magnesium tin nitride (I-42d, no. 122), substitutional Ga on the Sn site, 1 in 8
functional: hybrid DFT (HSE06)
remark: doubtful
total spin moment per cell: 1 μB

SnGe4C (Cm, no. 8)
functional: DFT (LDA)
remark: doubtful: it includes the strain energy of another functional's geometry
E_form: 0.40 eV per atom